Ni-terminated δ-Ni$_{2}$Si(100) (axes b < a < c) with adsorbed cyclo[C(CCH$_{2}$)CHCHCHCH] by rev-vdW-DF2 → vibrational zero-point energy change accompanying adsorption 0.02 eV, sum of net atomic Bader charges over the adsorbate -0.57 e, change in work function due to adsorption of one adsorbate per 1.05 nm² -0.55 eV, maximum harmonic vibrational wavenumber of the adsorbate 3129 cm⁻¹
isolated system of one neutral silver atom and one neutral lutetium atom, lowest-energy electronic solution found, classical scattering integral over the repulsive part of the pair potential, energy as E$_{CM}$ by scalar-relativistic ωB97M-V (remark: not checked against measurements) → momentum-transfer cross section at 100 eV 5.02 Å², momentum-transfer cross section at 300 eV 3.28 Å², momentum-transfer cross section at 1000 eV 1.93 Å², momentum-transfer cross section at 3000 eV 1.10 Å²
gaseous Mg(OH)(OEt), name: ethoxo(hydroxo)magnesium by PBE0-D3(BJ)//ωB97X-D3(BJ) (remark: not checked against measurements) → IE_v 9.22 eV, adiabatic ionization energy 8.84 eV, EA (adiabatic) 0.47 eV, anion VDE 1.21 eV
an extra W atom in amorphous Ti37Al27C36, relaxed from the largest voids, mean over sites by RPBE on r2SCAN geometries (remark: the same calculation in r2SCAN missed its lab check; a learned potential made the glass; other atoms move most in some hops; single hops understate the barrier to diffusion) → single-hop diffusion barrier, easiest hop 1.24 eV, E$_{sol}$ at the saddle point of the easiest hop, referenced to bulk W 2.07 eV
gaseous SiMe(iPr), name: isopropyl(methyl)silicon by ωB97M-V//ωB97X-D3(BJ) (remark: not checked against measurements) → EA (adiabatic) 0.46 eV
an O vacancy in a stack of amorphous HfO2 between Ru(0001) electrodes, 3.3 Å from the electrode's outer plane at interface 1, in the amorphous HfO2, at a site bonded to 3 Hf, 10.5×10¹³ per cm² by r2SCAN (remark: one site in one model) → number of electrons donated to the metal gate by the defect, Bader partitioning 0.71, closest Hf-Hf approach across the vacancy 3.93 Å
CF3OCHF + F⁻ channel of DEA to gaseous CF3OCHF2, parent molecule: difluoromethyl trifluoromethyl ether by PBE0-D3(BJ)//ωB97X-D3(BJ) (remark: not checked against measurements) → thermochemical threshold at 0 K 1.91 eV
TiSi$_{2}$ (titanium disilicide) in Cmcm, F$_{\mathrm{i}}$, another low-lying interstitial site, fluorine adjacent to 1 silicon and 2 titanium atoms, 1.18 Å from the nearest silicon position in the perfect crystal by r2SCAN → closest F-Si contact 1.69 Å, closest F-Ti contact 2.08 Å
initially clean Ge(100)-p(2×2) with buckled dimers after adsorption of 12.5 F atoms per nm², cell area 1.28 nm² by r2SCAN+rVV10 (remark: a rebuilt layer, which a real surface needn't reach; this method missed its lab check on level shifts) → slab VBM vs. vacuum -7.27 eV, CBM of the slab vs. vacuum -6.14 eV
α-cristobalite SiO2(101) with 4.9 single silanols per nm², band of the bend of CH bonded to two C and Ru (mixed with the C-C stretch of CH bonded to two C and Ru; wag of CH2 bonded to two C; the 2nd highest in wavenumber of 5 such; one mode per cell) at the reacting site after the step O-H* + Ru(EtCp)(dmpd) → O-Ru(EtCp)* + Hdmpd (dmpd = 2,4-dimethylpentadienyl), 1.6 nm² cell by PBEsol (remark: such values missed their lab check in r2SCAN+rVV10; the product may have lower forms) → harmonic vibrational frequency 1290 cm⁻¹
SiH2I2 adsorbed on bare cubic TaN(100), distorted, coverage 0.65 per nm², intact by rev-vdW-DF2 (remark: the same calculation in r2SCAN+rVV10 missed its lab check; may include a relaxation of the slab itself; the thin slab distorts; the surface is metastable, as it has a lower form; at best metastable, as a reacted form is lower in r2SCAN+rVV10) → adsorption energy (negative if bound) -2.32 eV
reduced-density amorphous InGaZnO$_{4}$ (ρ = 5.24 g cm⁻³), O atom (bonded to 1 In, 1 Ga and 1 Zn at 1.82 to 2.14 Å), quenched, defect-free, sample ID 6 by r2SCAN with semicore states (remark: such values missed their lab check; a learned potential made the glass) → ¹⁷O quadrupolar coupling constant C_Q 5.28 MHz
W (tungsten) in Im$\bar{3}$m, V$_{\mathrm{W}}$–Co$_{\mathrm{W}}$, ground-state configuration along the migration path by PBEsol (remark: this method missed its lab check) → relaxation volume -9.6 Å³
the aqueous cleavage of the Si-N bond of SiH(OH)2-NHSiH3 (a cluster model of silicon nitride) by F⁻, 3 further explicit waters, etchant at 1 mol/L, associative path by ωB97M-V/SMD//B3LYP-D4 (remark: this method missed its lab check; in ωB97M-V/SMD it lies below a neighboring minimum, so is no barrier from that side) → Gibbs energy ΔG at 25 °C of transition state 3 (silicon–nitrogen bond cleavage accompanied by hydrogen transfer) referenced to infinitely separated reactants 48.5 kJ mol⁻¹
gaseous Ru(OH)3, name: trihydroxoruthenium by ωB97M-V//ωB97X-D3(BJ) (remark: a ground state's spin is unsure) → ruthenium 4d content of the orbital containing the added electron in the relaxed negative ion 68 %, ruthenium 5s content of the orbital containing the added electron in the relaxed negative ion 26 %, √⟨r²⟩ of the excess-electron orbital at the anion's equilibrium structure 1.5 Å
NH on RuAl(110) with mixed Al/Ru termination, A = 1.01 nm² by optB88-vdW//rev-vdW-DF2 (remark: not checked against measurements) → adlayer formation energy per adsorbate at 1.0/nm², with gaseous NH$_{3}$ and H$_{2}$ as reference states -0.60 eV, adlayer formation energy per adsorbate at 3.9/nm², with gaseous NH$_{3}$ and H$_{2}$ as reference states -0.61 eV, adlayer formation energy per adsorbate at 5.9/nm², with gaseous NH$_{3}$ and H$_{2}$ as reference states -0.56 eV, adlayer formation energy per adsorbate at 7.9/nm², with gaseous NH$_{3}$ and H$_{2}$ as reference states -0.50 eV, adlayer formation energy per adsorbate at 9.9/nm², with gaseous NH$_{3}$ and H$_{2}$ as reference states -0.43 eV, adlayer formation energy per adsorbate at 11.8/nm², with gaseous NH$_{3}$ and H$_{2}$ as reference states -0.36 eV
interstitial Ni inside the layer in free-standing monolayer 2H-MoSe2 by HSE06 (remark: the same atoms are lower as another defect; such values missed their lab check) → ε(+1/0) − E$_{v}$ -0.20 eV, E$_{c}$ − ε(+1/0) 2.18 eV, Fermi-level position of the +1/0 charge-state transition, with the vacuum level as zero -5.93 eV, ε(0/−1) − E$_{v}$ 1.85 eV, E$_{c}$ − ε(0/−1) 0.13 eV, Fermi-level position of the 0/-1 charge-state transition, with the vacuum level as zero -3.87 eV
ZB indium phosphide, As$_{\mathrm{In}}$, in the q = +2 charge state by HSE06 → direction-independent on-site spring constant k of arsenic 12.1 eV/Å²
Al-doped anatase TiO$_{2}$ with 4 Al substituting for Ti and 2 oxygen vacancies per 12 formula units, lowest-energy arrangement identified, zero stress, space group C2/c by r2SCAN+rVV10 (remark: not checked against measurements) → average bond length d$_{av}$ of Ti 1.906 Å, Ti effective coordination number 5.2, average bond length d$_{av}$ of Al 1.833 Å, Al effective coordination number 4.8
clean Ru(0001) surface, reaction RuO4 → RuO3* + O* at a full inhibitor layer of trimethoxy(propyl)silane (bound by Si(nPr)(OMe)3 → SiC6H15O3* + ½ H2; 1.9 per nm²), less one molecule per cell,, supercell area of 1.57 nm² by rev-vdW-DF2//r2SCAN+rVV10 (remark: not checked against measurements; an unconfirmed saddle) → E$_{TS}$ relative to the separated reactants -4.99 eV, shift of the transition-state energy by the inhibitor, inhibited less uninhibited surface, each at its best site -0.45 eV
monoclinic zirconia, Co$_{\mathrm{Zr}}$, spin-polarized, total moment 4 μB at charge state -1 and 3 μB at charge state -2 by DD-r2SCAN (remark: the host also self-traps holes; such barriers missed their lab check, and real ones can be far lower) → hole capture barrier from Marcus theory (initial charge state -2) 0.47 eV
CH$_{3}$CH$_{2}$CH$_{2}$CH$_{3}$ on the mixed aluminum/nickel-terminated NiAl (110) surface by detailed balance with unit sticking on rev-vdW-DF2 (remark: this method missed its lab check on binding energies) → log10 of the thermal desorption rate constant k$_{des}$ in s⁻¹ at 200 °C 12.1, log10 of the thermal desorption rate constant k$_{des}$ in s⁻¹ at 300 °C 12.6, log10 of the thermal desorption rate constant k$_{des}$ in s⁻¹ at 400 °C 12.9
Cu–H bond cleavage on electron attachment to gas-phase CuH giving H⁻ and neutral Cu by B2GP-PLYP-D3(BJ)//ωB97X-D3(BJ) (remark: not checked against measurements) → thermochemical threshold at 0 K 2.08 eV
the gas-phase dissociative ionization e⁻ + AlH(OH2) → Al(OH2) + H⁺ + 2 e⁻ by PBE0-D3(BJ)//ωB97X-D3(BJ) (remark: not checked against measurements; a structure keeps a stray imaginary mode) → thermochemical threshold at 0 K 16.55 eV